DFT results

C7H8N2OS (P2_1/c, monoclinic)
functional: r2SCAN+rVV10
occupation n_2p per C atom: 2.7
occupied C 2p band center relative to the valence band maximum: -5.16 eV
occupation n_1s per H atom: 0.7
occupied H 1s band center relative to the valence band maximum: -5.50 eV
occupation n_2p per O atom: 4.6
occupied O 2p band center relative to the valence band maximum: -3.46 eV

RbAgRuCl6 (C2, monoclinic)
functional: r2SCAN+rVV10
occupation n_4p per Rb atom: 6.0
occupied Rb 4p band center relative to the valence band maximum: -9.90 eV
occupation n_4d per Ag atom: 9.9
occupied Ag 4d band center relative to the valence band maximum: -2.16 eV
occupation n_4d per Ru atom: 6.3
occupied Ru 4d band center relative to the valence band maximum: -3.41 eV

K2HgCl4·H2O (Pbam)
functional: r2SCAN
occupation n_3p per K atom: 6.0
occupied K 3p band center relative to the valence band maximum: -11.45 eV
occupation n_5d per Hg atom: 9.9
occupied Hg 5d band center relative to the valence band maximum: -5.15 eV
occupation n_2p per O atom: 5.0
occupied O 2p band center relative to the valence band maximum: -3.70 eV

VNiB3 (Cmcm, orthorhombic)
functional: r2SCAN
occupation n_3d per V atom: 3.9
occupied V 3d band centre relative to E_F: -3.25 eV
occupation n_3d per Ni atom: 8.7
occupied Ni 3d band centre relative to E_F: -2.98 eV
occupation n_2p per B atom: 2.6
occupied B 2p band centre relative to E_F: -6.04 eV

YRhCu (P-6m2, hexagonal)
functional: r2SCAN
occupation n_4d per Y atom: 1.9
occupied Y 4d band centre relative to E_F: -2.63 eV
occupation n_4d per Rh atom: 8.6
occupied Rh 4d band centre relative to E_F: -2.28 eV
occupation n_3d per Cu atom: 9.7
occupied Cu 3d band centre relative to E_F: -3.15 eV

Nb8Pd (I4/mmm, tetragonal)
functional: r2SCAN
occupation n_4d per Nb atom: 4.2
occupied Nb 4d band centre relative to E_F: -1.82 eV
occupation n_4d per Pd atom: 9.1
occupied Pd 4d band centre relative to E_F: -3.99 eV

Ba6AgIn2N (P21/c)
functional: r2SCAN
occupation n_5p per Ba atom: 6.0
occupied Ba 5p band centre relative to E_F: -14.16 eV
occupation n_4d per Ag atom: 9.9
occupied Ag 4d band centre relative to E_F: -5.25 eV
occupation n_5s per In atom: 1.7
occupied In 5s band centre relative to E_F: -4.82 eV

Hf4AuSiC2 (P-6m2, hexagonal)
functional: r2SCAN
occupation n_5d per Hf atom: 2.9
occupied Hf 5d band centre relative to E_F: -3.10 eV
occupation n_5d per Au atom: 9.5
occupied Au 5d band centre relative to E_F: -4.86 eV
occupation n_3p per Si atom: 2.8
occupied Si 3p band centre relative to E_F: -2.93 eV

C8H10O8 (P2_1/c, monoclinic)
functional: r2SCAN+rVV10
occupation n_2p per C atom: 2.4
occupied C 2p band center relative to the valence band maximum: -5.58 eV
occupation n_1s per H atom: 0.4
occupied H 1s band center relative to the valence band maximum: -7.69 eV
occupation n_2p per O atom: 4.7
occupied O 2p band center relative to the valence band maximum: -4.84 eV

Sr2CoO3Cl (P2_1/m, monoclinic)
functional: r2SCAN+U
occupation n_3d per Co atom: 6.9
occupied Co 3d band center relative to the valence band maximum: -4.51 eV
occupation n_2p per O atom: 5.2
occupied O 2p band center relative to the valence band maximum: -2.24 eV
occupation n_3p per Cl atom: 5.7
occupied Cl 3p band center relative to the valence band maximum: -2.96 eV

La3Ir5Al6 (Pmmn)
functional: r2SCAN
occupation n_5d per La atom: 2.3
occupied La 5d band centre relative to E_F: -2.91 eV
occupation n_4f per La atom: 0.2
occupied La 4f band centre relative to E_F: -1.98 eV
occupation n_5d per Ir atom: 8.1
occupied Ir 5d band centre relative to E_F: -2.73 eV

C15H13ClN2O2 (Cc, monoclinic)
functional: r2SCAN+rVV10
occupation n_2p per C atom: 2.7
occupied C 2p band center relative to the valence band maximum: -5.12 eV
occupation n_1s per H atom: 0.6
occupied H 1s band center relative to the valence band maximum: -6.05 eV
occupation n_2p per O atom: 4.7
occupied O 2p band center relative to the valence band maximum: -4.43 eV

Ba2YRhO6 (Fm-3m, cubic)
functional: r2SCAN
occupation n_2p per O atom: 5.0
occupied O 2p band centre relative to E_F: -2.74 eV

TiNi4Ga (C2/m, monoclinic)
functional: r2SCAN
occupation n_3d per Ti atom: 3.0
occupied Ti 3d band centre relative to E_F: -2.55 eV
occupation n_3d per Ni atom: 8.9
occupied Ni 3d band centre relative to E_F: -2.00 eV
occupation n_4s per Ga atom: 1.3
occupied Ga 4s band centre relative to E_F: -7.67 eV

La2Pt6P3 (I4_1/amd, tetragonal)
functional: r2SCAN
occupation n_3p per P atom: 3.5
occupied P 3p band centre relative to E_F: -5.07 eV

ordered Zr2CoAs0.5P0.5 (Pm, monoclinic)
functional: r2SCAN
occupation n_4p per As atom: 3.8
occupied As 4p band centre relative to E_F: -4.09 eV
occupation n_3p per P atom: 3.8
occupied P 3p band centre relative to E_F: -4.23 eV

YNi2PaO6 (P2_1/c, monoclinic)
functional: r2SCAN+U
occupation n_5f per Pa atom: 1.5
occupied Pa 5f band center relative to the valence band maximum: -1.73 eV
occupation n_2p per O atom: 4.9
occupied O 2p band center relative to the valence band maximum: -2.24 eV

lead metastannate (PbSnO3) (Fd-3m, cubic)
functional: r2SCAN
occupation n_6s per Pb atom: 1.8
occupied Pb 6s band centre relative to E_F: -6.13 eV
occupation n_6p per Pb atom: 1.0
occupied Pb 6p band centre relative to E_F: -2.52 eV
occupation n_5s per Sn atom: 0.6
occupied Sn 5s band centre relative to E_F: -6.06 eV

C10H12Co2N2O10 (P2_1/c, monoclinic)
functional: r2SCAN+rVV10
occupation n_2p per C atom: 2.3
occupied C 2p band center relative to the valence band maximum: -6.46 eV
occupation n_2p per O atom: 4.8
occupied O 2p band center relative to the valence band maximum: -4.96 eV

TlHgCoCl5 (C2/c, monoclinic)
functional: r2SCAN+U+rVV10
occupation n_6s per Tl atom: 2.0
occupied Tl 6s band center relative to the valence band maximum: -2.80 eV
occupation n_6p per Tl atom: 0.7
occupation n_5d per Hg atom: 10
occupied Hg 5d band center relative to the valence band maximum: -5.65 eV
occupation n_3d per Co atom: 7.2

Th4AmO10 (I4/mmm, tetragonal)
functional: r2SCAN
occupation n_6d per Th atom: 1.3
occupied Th 6d band centre relative to E_F: -3.49 eV
occupation n_5f per Th atom: 0.6
occupied Th 5f band centre relative to E_F: -2.18 eV
occupation n_6d per Am atom: 1.2
occupied Am 6d band centre relative to E_F: -3.50 eV

Li7FeN4 (P21/m)
functional: r2SCAN
occupation n_3d per Fe atom: 6.0
occupied Fe 3d band centre relative to E_F: -4.64 eV
occupation n_2p per N atom: 4.6
occupied N 2p band centre relative to E_F: -3.28 eV

Ti4InC2Se (P-6m2, hexagonal)
functional: r2SCAN
occupation n_2p per C atom: 3.4
occupied C 2p band centre relative to E_F: -3.53 eV
occupation n_4p per Se atom: 4.6
occupied Se 4p band centre relative to E_F: -4.74 eV

K2PdTe3O12 (R-3m)
functional: r2SCAN
occupation n_3p per K atom: 6.0
occupied K 3p band center relative to the valence band maximum: -11.81 eV
occupation n_4d per Pd atom: 7.8
occupied Pd 4d band center relative to the valence band maximum: -3.67 eV
occupation n_5s per Te atom: 0.7
occupied Te 5s band center relative to the valence band maximum: -10.25 eV